Calculated properties

## MFM capacitor at 0 V (ferroelectric: Pca21 Hf0.5Zr0.5O2 (111), both electrodes: Ir (111)), 6 cation planes thick, ordered alloy, fcc Ir strained to fit the film, abrupt single-domain model, polarization counted from cubic fluorite, with 1/2 O added and 1/2 H added for each outermost cation at its top interface, polarized away from the top interface
PBEsol on r²SCAN+rVV10 geometries results
remark: the same calculation in HSE06 missed its lab check
φBn at the interface where P points from the electrode into the film: 2.24 eV
electron SBH at the interface on the head side of the polarization vector: 2.02 eV
φBp at the interface where P points from the electrode into the film: 1.78 eV
depth of the valence-band maximum below the electrode Fermi level (P toward the interface): 2.01 eV

## clean GaP(110) surface, reaction InCH3(g) → InCH3* (adsorption of a growth species), 1.25 nm² cell
HSE06-D3(BJ)//r²SCAN+rVV10 results
remark: its k-points omit Γ, so the gap may be too wide
calculated slab gap (with surface states) before adsorption: 2.34 eV
pre-adsorption slab HOMO vs. E_vac: -6.03 eV
slab LUMO energy before adsorption, vacuum-referenced: -3.69 eV
calculated gap of the thin slab including surface states, with the molecule adsorbed: 2.30 eV
slab HOMO after adsorption w.r.t. the vacuum level: -5.64 eV
lowest unoccupied orbital energy of the slab–adsorbate system, relative to vacuum: -3.35 eV

## monoclinic zirconium dioxide, calcium-hydrogen pair (Ca_Zr–H_i), charge -1
DFT (r2SCAN) results
QTAIM charge of a single O atom 3.1 Å away from the defect centre: -1.36 e
QTAIM charge of a single Zr atom 3.1 Å away from the defect centre: 2.67 e
O Bader charge averaged over 2 atoms of the type with the lower signed value among 2 types 3.2 Å from the defect center: -1.35 e
Bader charge of one O atom 3.2 Å from the defect center (higher value of the 2 types at that distance): -1.30 e
QTAIM charge of a single Zr atom 3.3 Å away from the defect centre: 2.64 e
QTAIM charge of a single O atom 3.6 Å away from the defect centre: -1.36 e

## Ta4N5 in I4/m, Ir on N's site, the lowest of the inequivalent sites, rich limits set by the pure elements or spontaneous vacancies, ignoring other compounds
RPBE on r²SCAN geometries results
remark: not checked against measurements
Ir impurity formation energy in the Ta-rich limit, referenced to bulk Ir: 1.97 eV
Ir impurity formation energy in the N-rich limit, referenced to bulk Ir: 3.38 eV

## amorphous Ga2O3, O atom (of a hydroxyl; neighbours Ga at 1.96 Å (which has 5 O), Ga at 2.05 Å (6 O), Ga at 2.14 Å (5 O); H at 0.992 Å; 0.99 Å from the defect) at interstitial H (charge +1; as a hydroxyl; nearest metals Ga at 2.4 Å, Ga at 2.4 Å, Ga at 2.5 Å, Ga at 2.5 Å and Ga at 2.6 Å)
LAK with a full core hole on r²SCAN geometries results
remark: such values missed their lab check; a learned potential made the glass
O K-edge XANES onset shift (same atom, with defect minus without): 1.98 eV
O K-edge XAS centroid shift vs. the same atom in the defect-free structure: 0.72 eV

## BiSbTe3 in P2/m, bismuth-site vanadium, an ordered alloy
DD-RSH-CAM results
remark: a further charge may be stable; this method missed its lab check
max. stable charge state q: 0.00 e
lowest stable net charge: -1 e

## O vacancy near the interface of nitrided SiO2 on 4H-SiC(11-20), 4.6 Å into the amorphous SiO2 from interface 1, at a site bonded to 2 Si
hybrid DFT (HSE06) results
remark: one site in one model; one charge is only metastable; this method missed its lab check
ε(+1/0) − E_VBM, a-SiO2: 1.33 eV
thermodynamic transition level (+1/0), energy below the conduction band minimum of amorphous SiO2: 6.14 eV

## Rh in place of one Al atom in the top plane of the Al-terminated RuAl(100) surface
rev-vdW-DF2 results
remark: this method missed its lab check on pure metals
substitutional energy of Rh at the Al site (μ_Rh and μ_Al from the pure solids): 1.85 eV
segregation energy relative to the equivalent site 5.8 Å below the surface (negative if this site is favored): -0.34 eV

## Al3Zr in I4/mmm, randomly placed interstitial N atoms, D023 structure, 5.8 per 100 lattice sites
DFT (PBEsol) results
remark: the interstitials may not be on their most stable site
typical nearest-neighbor distance d(N–N): 3.02 Å
typical interatomic distance from nitrogen to the closest zirconium atom: 2.19 Å
typical interatomic distance from nitrogen to the closest aluminum atom: 1.98 Å
typical nearest-neighbor distance d(Zr–Zr): 3.97 Å
typical interatomic distance from zirconium to the closest aluminum atom: 2.81 Å
typical nearest-neighbor distance d(Al–Al): 2.81 Å

## single Si adatom on clean MgO(100)
rev-vdW-DF2 results
remark: the same calculation in r2SCAN+rVV10 missed its lab check on barriers; assumes that the spin changes freely along the path
Ed (hopping, easiest direction): 0.754 eV

## near-interfacial As DB backed by one Al and two Ga in the Al2O3/GaAs(001) heterostructure (As-terminated substrate), 1.0 Å into the GaAs from interface 2, the lower As-terminated (001) face of GaAs against Al2O3, total charge 0, reaction: As• + NH3 → As-NH2 + H
RPBE results
remark: one path at one site in one model; the released atom ends up bonded, not free; not checked against measurements
forward reaction barrier: 1.43 eV

## RuH2(PF3)3 + CH3CH2I → RuH2(C2H5)I(PF3)3 (gas phase, oxidative addition)
PW6B95-D3(BJ)//ωB97X-D3(BJ) results
remark: the same calculation in ωB97M-V missed its lab check on activation energies; backside and radical paths weren't searched
enthalpy barrier at 298 K with respect to the free reactants on the singlet potential energy surface: 61.1 kJ/mol

## gaseous GeH3(OSiMe3), name: (trimethylsiloxy)germane
CCSD(T)//ωB97X-D3(BJ) results
remark: not checked against measurements; the ion is at best metastable
EA_ad: -0.55 eV
first VDE of the corresponding monoanion: 1.50 eV

## am-In2O3, O atom (neighbours In at 2.10 Å (which has 4 O), In at 2.17 Å (5 O), In at 2.24 Å (6 O), In at 2.41 Å (5 O); 2.57 Å from the defect) at an O vacancy (charge +2; the missing O was bonded to 3 In; nearest metals In at 2.2 Å, In at 2.4 Å, In at 2.6 Å, In at 3.0 Å and In at 3.4 Å), 1 eV broadening, energy scale calibrated to ZnO's measured peak
r²SCAN with a full core hole results
remark: not checked against measurements; a learned potential made the glass
O K-edge XAS cross section at the maximum of the sole peak: 1.24 Mb

## the reaction Si2H6* → 2 SiH3* on Si-terminated C54-TiSi2(111) precovered with 3.9 (Cp) per nm², 1.82 nm² cell
rev-vdW-DF2 results
remark: the layer has a lower arrangement that the search missed
d(Si–Si) at the saddle point for the bond being cleaved: 2.76 Å
magnitude of the imaginary vibrational wavenumber at the saddle point, slab kept rigid: 147 cm^-1
net atomic Bader charges summed over the adsorbate in the transition state: -0.53 e
ZPE difference between transition state and initial state: -0.05 eV

## diamond-cubic Ge in Fd-3m, As on Ge's site next to Bi on Ge's site, net spin 1 μB at charge +1 and 0 μB at charge 0
DFT (r2SCAN) results
remark: one charge is never the lowest (negative U); it has rearranged away from the named sites; this method missed its lab check
charge-state transition level (0/+) referenced to the VBM: 0.07 eV
charge-state transition level (0/+) under the CBM: 0.37 eV